Simulation summary

HSE06 predicts that V6SnGe in Pm-3, no. 200 has a bulk modulus of 196 GPa.
PBEsol gives Na2Li2MgZnTe4 in Cm, no. 8 a hole mass (harmonic mean over directions) of 0.494 m_e.
r2SCAN gives Pb4S3Te in C2/m, no. 12 (uniaxial strain ε = +0.75% along [100]) a mean electron effective mass of 0.17 m_e.
rev-vdW-DF2 gives SnMoSe4 in Cm, no. 8 a density of states within about 0.2 eV of the Fermi level of 0.449 states/eV per atom.